First-principles data

formula & case & method & result \\
\hline
gaseous SnH3(SiMe3) & name: trihydrido(trimethylsilyl)tin & ωB97X-D3(BJ) & centre-to-ligand Sn–H distance 1.711 Å; internuclear separation R(Sn–Si) 2.538 Å; hydrogen–tin–hydrogen angle 107 °; ∠H–Sn–Si 112 ° \\
gaseous SnH⁺ & singlet, cation of: tin monohydride & ωB97X-D3(BJ) & internuclear separation R(Sn–H) 1.748 Å \\
gaseous SnH2(tBu)⁻ & singlet, anion of: (tert-butyl)dihydridotin & ωB97X-D3(BJ) & centre-to-ligand Sn–H distance 1.798 Å; centre-to-ligand Sn–C distance 2.252 Å; ∠C–Sn–H 94 °; hydrogen–tin–hydrogen angle 93 ° \\
gaseous SnHMe2⁻ & singlet, anion of: hydridodimethyltin & ωB97X-D3(BJ) & centre-to-ligand Sn–H distance 1.805 Å; centre-to-ligand Sn–C distance 2.234 Å; carbon–tin–carbon angle 94 °; ∠C–Sn–H 94 ° \\
gaseous SnH3⁺ & singlet, cation of: tin trihydride & ωB97X-D3(BJ) & centre-to-ligand Sn–H distance 1.677 Å; hydrogen–tin–hydrogen angle 120 ° \\
gaseous SnHCl⁻ & doublet, anion of: chlorohydridotin & ωB97X-D3(BJ) & internuclear separation R(Sn–H) 1.794 Å; internuclear separation R(Sn–Cl) 2.510 Å; ∠Cl–Sn–H 93 ° \\
gaseous SnH3(NCO)⁺ & doublet, cation of: trihydrido(isocyanato)tin & ωB97X-D3(BJ) & centre-to-ligand Sn–H distance 1.681 Å; internuclear separation R(Sn–N) 2.227 Å; smallest hydrogen–tin–hydrogen angle 118 °; maximum H-Sn-H angle 119 °; smallest H–Sn–N bond angle 94 °; ∠(H–Sn–N)_max 98 ° \\
homogeneous gas reaction in which SnCl$_{4}$ and SiH$_{2}$Cl$_{2}$ swap ligands to yield SnHCl$_{3}$ and SiHCl$_{3}$ & - & ωB97X-D3(BJ) & Sn-H distance (new bond, first product) 1.69 Å; BO_Mayer(Sn–H) of the new bond in product 1 0.91; Hirshfeld atomic charge of tin in product 1 0.55 e; length of the new silicon–chlorine bond in the second reaction product 2.03 Å; second-product Mayer bond order for the newly created Si–Cl bond 1.22; Hirshfeld atomic charge of Si in the second reaction product 0.35 e \\
gaseous SnH(NMe2)2⁻ & singlet, anion of: bis(dimethylamido)hydridotin & ωB97X-D3(BJ) & centre-to-ligand Sn–H distance 1.823 Å; min. Sn-N distance (centre to ligand) 2.122 Å; maximum Sn–N distance (central atom to ligand) 2.143 Å; smallest H–Sn–N bond angle 91 °; ∠(H–Sn–N)_max 97 °; nitrogen–tin–nitrogen angle 91 ° \\
gaseous SnH2Et⁺ & singlet, cation of: ethyldihydridotin & ωB97X-D3(BJ) & centre-to-ligand Sn–H distance 1.688 Å; centre-to-ligand Sn–C distance 2.105 Å; smallest C–Sn–H bond angle 121 °; ∠(C–Sn–H)_max 123 °; hydrogen–tin–hydrogen angle 116 ° \\
gaseous SnH2(CO) & name: carbonyldihydridotin & ωB97X-D3(BJ) & centre-to-ligand Sn–H distance 1.763 Å; internuclear separation R(Sn–C) 2.409 Å; ∠C–Sn–H 80 °; hydrogen–tin–hydrogen angle 92 ° \\
gaseous SnH2(iPr) & name: dihydrido(isopropyl)tin & ωB97X-D3(BJ) & centre-to-ligand Sn–H distance 1.725 Å; centre-to-ligand Sn–C distance 2.163 Å; smallest C–Sn–H bond angle 108 °; ∠(C–Sn–H)_max 109 °; hydrogen–tin–hydrogen angle 107 ° \\
gaseous SnH2Cl2⁺ & doublet, cation of: dichlorodihydridotin & ωB97X-D3(BJ) & centre-to-ligand Sn–H distance 1.670 Å; centre-to-ligand Sn–Cl distance 2.378 Å; chlorine–tin–chlorine angle 68 °; ∠Cl–Sn–H 110 °; hydrogen–tin–hydrogen angle 132 ° \\
gaseous SnH2(NMe3) & - & PBE0-D3(BJ) & central-atom-to-ligand Sn-H distance 1.782 Å; central-atom-to-ligand Sn-N distance 2.379 Å; IAO charge on the central Sn 0.14 e; q(Sn) of the central atom from Bader analysis 0.79 e \\
gaseous SnH2(AsH3) & - & PBE0-D3(BJ) & central-atom-to-ligand Sn-H distance 1.779 Å; central-atom-to-ligand Sn-As distance 2.784 Å; IAO charge on the central Sn 0.06 e; q(Sn) of the central atom from Bader analysis 0.72 e \\
gaseous SnH2Me⁻ & singlet, anion of: dihydrido(methyl)tin & ωB97X-D3(BJ) & centre-to-ligand Sn–H distance 1.798 Å; internuclear separation R(Sn–C) 2.236 Å; ∠C–Sn–H 95 °; hydrogen–tin–hydrogen angle 93 ° \\
gaseous SnH(OH)2 & name: hydridodihydroxotin & ωB97X-D3(BJ) & centre-to-ligand Sn–H distance 1.737 Å; min. Sn-O distance (centre to ligand) 1.961 Å; maximum Sn–O distance (central atom to ligand) 1.976 Å; smallest H–Sn–O bond angle 105 °; ∠(H–Sn–O)_max 111 °; oxygen–tin–oxygen angle 100 ° \\
gaseous SnH2Me & name: dihydrido(methyl)tin & ωB97X-D3(BJ) & centre-to-ligand Sn–H distance 1.718 Å; internuclear separation R(Sn–C) 2.146 Å; ∠C–Sn–H 109 °; hydrogen–tin–hydrogen angle 108 ° \\
gaseous SnH3I & - & PBE0-D3(BJ) & central-atom-to-ligand Sn-H distance 1.702 Å; central-atom-to-ligand Sn-I distance 2.686 Å; IAO charge on the central Sn 0.63 e; q(Sn) of the central atom from Bader analysis 1.40 e \\
gaseous SnH3Cl & - & PBE0-D3(BJ) & central-atom-to-ligand Sn-H distance 1.702 Å; central-atom-to-ligand Sn-Cl distance 2.336 Å; IAO charge on the central Sn 0.81 e; q(Sn) of the central atom from Bader analysis 1.57 e \\
gaseous SnH3F & - & PBE0-D3(BJ) & central-atom-to-ligand Sn-H distance 1.703 Å; central-atom-to-ligand Sn-F distance 1.928 Å; IAO charge on the central Sn 1.06 e; q(Sn) of the central atom from Bader analysis 1.73 e \\